{"compound": "cubic ScAl intermetallic", "space_group": "Pm-3m", "system": "Si diffusion by exchange with a vacancy, on Al's site, paired with a vacancy of Al", "method": "DFT (r2SCAN)", "q_Bader(Si) at the transition state [e]": -2.02, "Si magnetic moment at the saddle point [Bohr magnetons]": 0, "defect relaxation volume in the saddle-point configuration [Å³]": 4.8, "shortest Si-Sc interatomic distance at the saddle point [Å]": 2.83, "shortest Si-Al interatomic distance at the saddle point [Å]": 3.41}
{"compound": "β-Si3N4(0001) with 6.0 NH2 and 6.0 NH per nm²", "system": "band of the bend of CH bonded to two C and Ru (the 6th highest in wavenumber of 7 such; 2 modes per cell) at the reacting site after the step Ru(chd)(CO)3 → Ru(chd)(CO)2* + CO (chd = 1,3-cyclohexadiene), 1.5 nm² cell", "method": "DFT-PBEsol", "remark": "not checked against measurements; the product may have lower forms", "absolute IR intensity A per cell (E-field perpendicular to the surface) [km/mol]": 0.6}
{"compound": "(110)-oriented MgF2 surface", "system": "reaction MgI* + F* + HI(g) → MgI2* + HF(g) at a top Mg atom (originally bonded to 5 F), 1.58 nm² cell", "method": "HSE06-D3(BJ)//r2SCAN+rVV10", "remark": "not checked against measurements; a state may be metastable", "ligand uptake energy (negative = exothermic) [eV]": 0.94}
{"compound": "beta-Ga2O3", "space_group": "C2/m", "system": "N on O's site next to interstitial Ga, charge +1, spin 1/2, on the O site with 3 Ga at a mean 1.87 Å, about Cs symmetry, nucleus: N with 4 Ga at 1.87 to 1.98 Å, part of the defect, 1.96 Å from the atom with the most spin", "method": "hybrid DFT (HSE06)", "remark": "this charge is never the stable one", "¹⁴N principal hyperfine coupling constant (smallest in magnitude) [MHz]": -0.46, "¹⁴N principal hyperfine coupling constant (middle by magnitude) [MHz]": -0.78, "largest-magnitude principal component of the nitrogen-14 hyperfine interaction [MHz]": -0.78, "core polarisation term of the ¹⁴N isotropic HFCC [MHz]": 0.12}
{"compound": "amorphous In-Ga-Zn oxide (In:Ga:Zn = 1:4:1)", "system": "Ga atom (bonded to 6 O; 3.61 Å from the defect) at interstitial H (charge -1; as a hydroxyl; nearest metals Ga at 2.5 Å, Ga at 2.6 Å, In at 2.8 Å, Ga at 2.8 Å and Ga at 3.6 Å)", "method": "DFT (r2SCAN)", "remark": "not checked against measurements; a learned potential made the glass; metals trap two of the electrons, and in HSE06 such forms are almost never as stable as charge +1; without the cell's charged background, about 0.2 eV higher per unit of positive charge; with the core hole its sign may differ", "Ga 1s binding energy shift without final-state effects, relative to the Ga average in the defect-free film [eV]": -0.26, "initial-state ΔBE(Ga 1s) vs. the same atom without the defect [eV]": -0.21}
{"compound": "reaction Rh(MeCp)(chd)* → Rh(cyclo[C(CH2)CHCHCHCH])(chd)* + H* on Rh(100)", "system": "chd: 1,3-cyclohexadiene", "method": "harmonic transition-state theory on RPBE//rev-vdW-DF2", "remark": "an adsorbed state has a lower form, perhaps behind a barrier; the reactant is unbound in this method, so this means little", "log10 of the rate constant of the forward reaction in s⁻¹ at 200 °C": 9.1, "log10 of the rate constant of the forward reaction in s⁻¹ at 300 °C": 9.8, "log10 of the rate constant of the forward reaction in s⁻¹ at 400 °C": 10.2}
{"compound": "orthorhombic Hf0.5Zr0.5O2(100) on amorphous SiO2", "system": "Zr atom (bonded to 1 H at 2.02 Å and 6 O at 2.15 to 2.33 Å; bonded to the added H; 1.5 Å into the orthorhombic Hf0.5Zr0.5O2 from the interface) at an O vacancy with added H (charge 0; spin moment 1 μB; 0.7 Å into the orthorhombic Hf0.5Zr0.5O2 from the interface) in a stack", "method": "PBEsol ΔSCF on HSE06 geometries", "remark": "atoms' shifts narrowly missed their lab check; one small model of the interface; the alloy is an ordered stand-in; the mean of any spin-split line", "Zr 3d CLS referenced to the mean line inside the orthorhombic Hf0.5Zr0.5O2 without the defect [eV]": -1.34}
{"compound": "orthorhombic Ni2Si (nickel silicide)", "space_group": "Pnma", "system": "isolated 1.23 nm thick (100) slab, 30 atomic layers, both faces Ni-terminated and cut 0.63 Å above the next Ni layer", "method": "RPBE on rescaled r2SCAN geometries", "remark": "not checked against measurements", "excess energy with respect to bulk at 0 K [eV atom⁻¹]": 0.176, "energy relative to bulk, normalised to the nominal surface area (T = 0 K) [J/m^2]": 1.57}
{"compound": "hexagonal Pd2Si (palladium silicide)", "space_group": "P-62m", "system": "Fe2P-type structure, in tension along [2-1-10], other stresses relaxed", "method": "DFT (r2SCAN)", "E_strain at tensile strain ε = 13.8% [meV atom⁻¹]": 49.6, "E_strain at tensile strain ε = 14.3% [meV atom⁻¹]": 52.8, "E_strain at tensile strain ε = 15% [meV atom⁻¹]": 56.8, "E_strain at tensile strain ε = 17.5% [meV atom⁻¹]": 70.4}
{"compound": "the reaction IrCp(CO)2* → IrCp(CO)* + CO* on Ir(111) precovered with 5.6 NH per nm²", "system": "1.61 nm² cell", "method": "optB88-vdW//rev-vdW-DF2", "remark": "the same calculation in rev-vdW-DF2 missed its lab check on clean surfaces' barriers; the layer has a lower arrangement that the search missed; counts from the reactant's rearranged layer; the top may be too high, as its layer is in a higher form than the reactant's; the search may have missed a lower arrangement of the layer; it binds differently on the clean surface", "TS energy shift, covered minus clean surface, gas-referenced [eV]": 1.36}
{"compound": "F_O in amorphous In-Ga-Zn-O (In:Ga:Zn = 2:1:1)", "system": "at an O site originally bonded to Zn at 1.94 Å, In at 2.12 Å, In at 2.14 Å, In at 2.19 Å", "method": "DFT (r2SCAN)", "remark": "a learned potential made the glass; not checked against measurements; one site in one model", "Fermi level, counted upwards from the conduction band minimum, at which the ion takes two electrons and parts into a neutral O vacancy and a distant ion (charge +1) [eV]": 0.86}
{"compound": "amorphous Ga-Zn oxide (Ga:Zn = 1:2)", "system": "O atom (bonded to 3 Ga and 1 Zn at 1.88 to 2.12 Å), defect-free, quenched sample 4", "method": "HSE06 on r2SCAN geometries", "remark": "such values missed their lab check; a learned potential made the glass", "¹⁷O NMR quadrupolar coupling parameter C_Q [MHz]": 2.98}